Simulation summary

* IrSnAs (P2$_1$/c), Mössbauer hyperfine parameters of 193Ir: r2SCAN Ir Mössbauer shift δ (w.r.t. Ir metal) -0.10 mm/s
* SrIrGa$_6$ (P4/mmm): r2SCAN worst-axis ρ$_{0λ}$ 25.1 ×10⁻¹⁶ Ω m²
* Sc$_4$InN$_2$S (P$\bar{6}$m2): r2SCAN Sc-3d N(E$_F$) per eV per Sc atom 0.76, In-5s N(E$_F$) per eV per In atom 0.037, In-5p N(E$_F$) per eV per In atom 0.30, N-2p N(E$_F$) per eV per N atom 0.035, S-3p N(E$_F$) per eV per S atom 0.050
* Nb$_3$CrMn$_2$ (P4/mmm): r2SCAN ω$_p$ 5.20 eV, √⟨v_F²⟩ 6.14 ×10⁵ m/s, resistivity–mean free path product (ρλ) 11.7 ×10⁻¹⁶ Ω m², ω$_p$,min 4.91 eV, largest principal plasma frequency 5.34 eV, resistivity–mean free path product along the best axis 11.3 ×10⁻¹⁶ Ω m²
* VMn2Ru3 (P4/mmm): r2SCAN V-3d N(E$_F$) per eV per V atom 0.36, Mn-3d N(E$_F$) per eV per Mn atom 0.22, Ru-4d N(E$_F$) per eV per Ru atom 0.37
* CaZrGeO$_5$ (C2/c): r2SCAN average QTAIM charge of Ca 1.65 e, average QTAIM charge of Zr 2.71 e, average QTAIM charge of Ge 2.46 e, average QTAIM charge of O -1.36 e
* RuRhPt$_2$ (R3m): r2SCAN bare conduction-electron plasma energy E$_p$ 7.59 eV, minimum principal-axis bare plasma energy ħω_p,min 6.19 eV, plasmonic FOM (−Re ε/Im ε) at 633 nm 1.1, solar absorptance α$_s$ (opaque) 18 %, luminous transmittance of a 10 nm thick film 11 %, hyperbolic spectral bandwidth Δ(ħω) 0.00 eV
* CeNiAs (P$\bar{6}$m2): r2SCAN unsigned quadrupole coupling constant (QCC) of As 27.7 MHz, highest pure quadrupole resonance frequency of arsenic 13.9 MHz